formula  symmetry  theory  energy of mixing from CuGa3As2Te2 and CuGa3P2Te2 in the P-4m2 structure [meV/atom]
orthorhombic Cu<sub>2</sub>Ga<sub>6</sub>As<sub>3</sub>PTe<sub>4</sub>  Fmm2, orthorhombic  PBEsol  0.835